First-principles data

rMS-RPBEl predicts that ordered Si0.5Sn0.5 (No. 216) (+0.75% biaxial strain in the (111) plane) has a volume per atom of 28.0 A^3/atom.
MACE-MPA-0 (machine-learned potential) predicts that Al5Ti6V (No. 10) has a formation enthalpy of -0.33 eV/atom.
MACE-MPA-0 (machine-learned potential) predicts that EuNi4Sb2 (No. 136) (remark: without LO-TO splitting) has a maximum zone-center phonon frequency (no LO-TO splitting) of 218 1/cm.
DFT (r2SCAN) gives Fe2TeSeS2 (Pm) a volume per atom of 16.4 A^3/atom.
PET-OMAD-S (machine-learned potential) predicts that CoTa2 (No. 140) (+1.6% uniaxial strain along [001], other dimensions held) has an E_strain of 3.477 meV/atom and a uniaxial stress (tension positive) of 4.593 GPa.
DFT (r2SCAN) gives BiSbTi2Zr2 (No. 107) a bulk modulus B0 of 116 GPa.
PET-OMAD-S+D3(BJ) (machine-learned potential) gives SSe3SiSn (No. 11) (remark: doubtful: it relaxed to a cell whose proportions differ from the given one's by over 8%) a formation enthalpy of -0.42 eV/atom.
DFT (r2SCAN) gives Au3Ni5 (I-4m2) (spins ferromagnetic) a volume per atom of 13.2 A^3/atom.
DFT (r2SCAN) gives K2Au2ZrTe4 (C222) an absorption edge at α = 10 μm⁻¹ of 1.688 eV, a reflectance (589 nm) of 38.06 %, a real refractive index (589 nm) of 3.570, a k at 589 nm of 1.473, a real refractive index (193 nm) of 1.800 and a k at 193 nm of 1.744.
DFT (r2SCAN) gives Cu4Ge2SeSTe4 (Cm) a DOS near EF (about ±0.4 eV) of 0.285 states/eV per atom.
DFT (r2SCAN) predicts that BPt6V2 (No. 225) has a bulk modulus B0 of 242 GPa.
hybrid DFT (HSE06) gives I6K2Ru (No. 225) a largest single-site spin moment (m_max) of 1.606 μB.